Computed values

compound, symmetry, system, functional, N-As bond distance at the defect site [angstrom]
rutile GeO2, "P42/mnm, tetragonal", "nitrogen-arsenic pair (N_O–As_Ge), Cs geometry, charge q = 0", RPBE at r²SCAN's lattice, 1.789